First-principles data

Ti3Ir2CuGaAl2 [No. 38] / GGA-PBEsol / volume 14.6 Å3/atom
LaAl2Si2 [No. 164], +3% equibiaxial strain in (0001) / PET-MAD-S 1.6 (machine-learned potential) / volume 22.6 Å3/atom
PbRuTeO6 [No. 149], -1% equibiaxial strain in (0001) / HISS / volume 14.0 Å3/atom
MgHfCu2Ga2 [No. 164] / r2SCAN+D3(BJ)-ATM+SOC / volume 15.7 Å3/atom
Hf2ZrTiO8 [No. 35], +2.4% equibiaxial strain in (001) / HSE / volume 12.4 Å3/atom
CsInF2Cl2 [No. 123] / r²SCAN / volume 25.5 Å3/atom
Pb4SnSSe4 [No. 160] / PET-MAD-S 1.6 (machine-learned potential) / volume 28.6 Å3/atom
Ga3N2As [P3m1], +2% biaxial strain in the (10-10) plane / GGA-PBEsol / volume 14.9 Å3/atom